DFT results

compound & symmetry & theory & result \\
\hline
C26H22N4O6 & P-1, #2 & r2SCAN+rVV10 & m_e* (10° from [100]) 8.2 m₀; electron m* at 13° relative to [1−1−1] 11 m₀; electron m* at 22° relative to [01−1] 13 m₀ \\
Fe2 La2 S5 & Cmc2_1, #36 & r2SCAN meta-GGA & electron effective mass along a 1.4 m₀; electron effective mass along b 12 m₀; electron effective mass along c 42 m₀ \\
Cu3 In2 O16 P4 & P2_1/c, #14 & r2SCAN meta-GGA & electron effective mass along a 5.2 m₀; electron effective mass along b 41 m₀ \\
MgZn2Mn3O8 & P1 & r2SCAN+U & electron effective mass at 18° from the normal to the ac plane 2.4 m₀; electron m* at 15° relative to [10−1] 3.5 m₀; electron m* at 14° relative to [101] 6.2 m₀ \\
Ag2 Cs1 Na1 Se2 & P-3m1, #164 & r2SCAN+rVV10 & ab-plane effective electron mass 0.091 m₀; electron effective mass along c 0.29 m₀ \\
hedyphane (Ca2Pb3(AsO4)3Cl) & - & r2SCAN meta-GGA & ab-plane effective electron mass 2.2 m₀; electron effective mass along c 0.77 m₀ \\
C10H12O4 & P2_1, #4 & r2SCAN+rVV10 & electron effective mass along b 15 m₀ \\
Ca2 Mo1 Nb1 O6 & C2/m, #12 & r2SCAN+U & conduction-band effective mass along the bc-plane normal 0.69 m₀; electron effective mass along b 1.2 m₀; electron effective mass along c 1.2 m₀ \\
Rb(H2SeO3)(HSeO3) & P212121 & r2SCAN meta-GGA & electron effective mass along a 6.5 m₀; electron effective mass along b 8.7 m₀; electron effective mass along c 14 m₀ \\
Cs2 Np2 S6 Zn1 & C2/m, #12 & r2SCAN+rVV10 & electron effective mass along b 3.9 m₀; electron effective mass along a 11 m₀ \\
C24H26N4O14Zn & P-1 & r2SCAN+rVV10 & effective mass of electrons in the [110] direction 7.1 m₀ \\
Ag4 Cl2 S1 & P2_1/m, #11 & r2SCAN+rVV10 & electron effective mass along a 0.31 m₀; electron effective mass along b 0.47 m₀; out-of-plane (⊥ ab) electron effective mass m* 0.86 m₀ \\
Br2 Cl6 I3 Sb1 & P-1, #2 & r2SCAN+rVV10 & m_e* (8° from [001]) 1.6 m₀; electron effective mass m* along a direction tilted 11° from the reciprocal axis a* 2.6 m₀; electron effective mass at 2° from the normal to the ac plane 7.4 m₀ \\
AcRe2O8Br & C2/m & r2SCAN meta-GGA & electron effective mass along b 1.2 m₀; m_e* (4° from [100]) 1.3 m₀; electron effective mass m_e* at 4° from the (001) normal 5.2 m₀ \\
Cs3 O8 Ta2 Y1 & P-3m1, #164 & r2SCAN meta-GGA & ab-plane effective electron mass 0.48 m₀; electron effective mass along c 0.50 m₀ \\
CmIrH6 & R-3m & r2SCAN meta-GGA & ab-plane effective electron mass 1.4 m₀; electron effective mass along c 2.6 m₀ \\